- CaInBr3 (space group Cmcm), (110) surface, 8.0 Å film: r2SCAN electron affinity (EA) 2.68 eV
- In4Al3P3As4 (space group #8), substitutional Hg impurity at the Al site (site 2 of 3), on 1 of 9 sublattice sites: SevenNet-0 (machine-learned potential) substitution energy E_sub 1.31 eV